First-principles data

According to revPBE, a neutral Mg vacancy (site 2 of 4) in MgS (space group P63mc) (48-atom cell, Mg-rich) (remark: doubtful: it includes the strain energy of another functional's geometry) has a ΔEf of 5.91 eV. According to r²SCAN, a neutral O monovacancy (site 1 of 5) in ordered Mg0.125Zn0.875O (space group #38) (relative to the pure elements, supercell of 32 atoms) has a ΔEf of 4.13 eV. According to r²SCAN, a neutral Li interstitial in cubic SrSnO3 (space group Pm-3m) (40-atom cell, from the pure elements) (remark: doubtful: it includes the strain energy of another functional's geometry) has a ΔEf of 0.67 eV. According to r²SCAN, a neutral Cs vacancy (next to 2 Br, 4 Cl, 4 Cs, 2 I and 2 Rb) in Cs3Rb3Cl3IBr2 (space group Cmm2) (36-atom cell, from the pure elements) (remark: doubtful: it includes the strain energy of another functional's geometry) has a ΔEf of 4.39 eV. At the PET-OMAD-S (machine-learned potential) level, a neutral Se-on-S antisite in PbCdSSe (space group R3m) (28-atom cell, from the pure elements) shows a ΔEf of 0.09 eV. According to r²SCAN, a neutral Ge monovacancy in Li2GeTeO6 (space group #146) (relative to the pure elements, supercell of 40 atoms) (remark: doubtful: it includes the strain energy of another functional's geometry) has a ΔEf of 11.61 eV. According to rev-vdW-DF2, neutral antisite Os on the As sublattice in LaOs4As12 (space group #204) (relative to the pure elements, supercell of 34 atoms) (remark: doubtful: it includes the strain energy of another functional's geometry) has a ΔEf of 2.50 eV. At the PBEsol+D3(BJ) level, neutral antisite Bi on the Sb sublattice in a sheet of Bi4Sb2Te9 (relative to the pure elements, supercell of 30 atoms) (remark: doubtful: it includes the strain energy of another functional's geometry) shows a ΔEf of -0.29 eV. According to MACE-MPA-0 (machine-learned potential), a neutral Si monovacancy (next to 2 C) in Si4CGe3 (space group #38) (relative to the pure elements, supercell of 32 atoms) has a ΔEf of 1.33 eV. At the MACE-MPA-0 (machine-learned potential) level, a neutral Zn monovacancy (site 2 of 3) in ordered Mg0.5Zn0.5O (space group #8) (relative to the pure elements, supercell of 36 atoms) shows a ΔEf of 4.07 eV. At the BLYP level, a neutral Si monovacancy (next to 6 Pd and 3 Pt) in PtPdSi (space group #157) (relative to the pure elements, supercell of 27 atoms) (remark: doubtful: it includes the strain energy of another functional's geometry) shows a ΔEf of 1.45 eV. At the GGA-PBEsol level, a neutral vacancy in Al (relative to the pure elements, supercell of 27 atoms) (remark: doubtful) shows a ΔEf of 0.72 eV. In experiments on Al (Fm-3m), the vacancy formation energy is 0.66 eV (recommended monovacancy formation enthalpy).